| compound | case | functional | remark | result |
|---|---|---|---|---|
| aqueous H3PO4 cleavage of the Si-O bond of Si(OH)2-O in a Si(OH)2O(SiH2O)3 ring cluster for SiO2 | associative alternative to the lowest reaction path identified, at 1 M etchant with 3 more explicit waters | ωB97M-V/SMD//B3LYP-D4 | this method missed its lab check | ΔG‡ at 25 °C (maximum rise in G from the reactants or any prior minimum) 76.6 kJ/mol |
| H3PO4-mediated splitting of the Zr–O bond in the Zr(OSiH3)2(OH)-OSiH3 cluster model of zirconium silicate in aqueous media | 3 additional explicit water molecules, 1 M etchant, pathway in which the metal first binds the incoming group | LC-ωPBE-D3(BJ)/SMD//B3LYP-D4 | this method missed its lab check; the metal has fewer neighbors than in many solids, so may react far more easily than its film; the metal may hold too few waters; ωB97M-V's barriers on metals are below measured ones; forms with a further bridge, which can be much lower, were left out | ΔG‡ at 25 °C (maximum rise in G from the reactants or any prior minimum) 53.7 kJ/mol; log10 of the per-bond transition state theory rate in s⁻¹ at 25 °C in 1 M etchant 3.4 |
| the aqueous oxidation of the Ge-Si bond of GeH2(SiH3)-SiH3 (a cluster model of SiGe) by H2O2 | no further explicit waters, etchant at 1 mol/L, one-step oxidation | DLPNO-CCSD(T)/CBS//B3LYP-D4 plus ωB97M-V/SMD solvation | this method missed its lab check; another saddle is lower in this method; ωB97M-V's barriers for Ge and SiGe are far above those from measured etch rates | ΔG‡ at 25 °C (maximum rise in G from the reactants or any prior minimum) 168.4 kJ/mol; log10 of the per-bond transition state theory rate in s⁻¹ at 25 °C in 1 M etchant -16.7 |
| the aqueous cleavage of the Hf-O bond of Hf(OH)3-OHf(OH)3 (a cluster model of HfO2) by acid hydrolysis with H3O⁺ | 2 further explicit waters, etchant at 1 mol/L, hydrolysis | LC-ωPBE-D3(BJ)/SMD//B3LYP-D4 | this method missed its lab check; the metal has fewer neighbors than in many solids, so may react far more easily than its film; the metal may hold too few waters; ωB97M-V's barriers on metals are below measured ones; forms with a further bridge, which can be much lower, were left out | ΔG‡ at 25 °C (maximum rise in G from the reactants or any prior minimum) 55.4 kJ/mol; log10 of the per-bond transition state theory rate in s⁻¹ at 25 °C in 1 M etchant 3.1 |
| aqueous oxidation of the Ge-Ge bond of GeH3-GeH3 (a cluster model of germanium) by H2O2 | concerted oxidation with 3 additional explicit waters, etchant concentration 1 mol L⁻¹ | r²SCAN-D4/SMD//B3LYP-D4 | this method missed its lab check; another saddle is lower in this method; ωB97M-V's barriers for Ge and SiGe are far above those from measured etch rates | ΔG‡ at 25 °C (maximum rise in G from the reactants or any prior minimum) 136.0 kJ/mol; log10 of the per-bond transition state theory rate in s⁻¹ at 25 °C in 1 M etchant -11.0 |
| neutral aqueous hydrolysis of In(OH)2(H2O)–AsH2 (a cluster mimicking InAs) at the In–As bond | 1 extra explicit H2O, pure water with no added etchant, hydrolytic mechanism | r²SCAN-D4/SMD//B3LYP-D4 | this method missed its lab check; the metal has fewer neighbors than in many solids, so may react far more easily than its film; the metal may hold too few waters; ωB97M-V's barriers on metals are below measured ones | ΔG‡ at 25 °C (maximum rise in G from the reactants or any prior minimum) 93.9 kJ/mol; base-10 logarithm of the per-bond Eyring rate (s⁻¹) in neat water at 25 °C -3.7 |
| oxidation of the Si–Ge bond in the SiGe cluster model SiH2(GeH3)-GeH3 by H2O2 in aqueous solution | microsolvated by 6 additional H2O, c(etchant) = 1 mol/L, oxidation in multiple steps | ωB97M-V/SMD//B3LYP-D4 | this method missed its lab check; ωB97M-V's barriers for Ge and SiGe are far above those from measured etch rates | ΔG‡ at 25 °C (maximum rise in G from the reactants or any prior minimum) 124.8 kJ/mol; log10 of the per-bond transition state theory rate in s⁻¹ at 25 °C in 1 M etchant -9.1; Eyring log(k2/M⁻¹ s⁻¹) per bond at 25 °C and infinite dilution -9.1 |
| Hf–O bond cleavage in the hafnium silicate cluster model Hf(OSiH3)2(OH)–OSiH3 by HF with H3O⁺ in aqueous solution | 3 further explicit waters, etchant at 1 mol/L, its parts already together, a second alternative to the lowest path found, a path on which the metal first binds the new group | ωB97M-V/C-PCM//B3LYP-D4 | this method missed its lab check; the metal has fewer neighbors than in many solids, so may react far more easily than its film; the metal may hold too few waters; ωB97M-V's barriers on metals are below measured ones; forms with a further bridge, which can be much lower, were left out | ΔG‡ at 25 °C (maximum rise in G from the reactants or any prior minimum) 30.2 kJ/mol |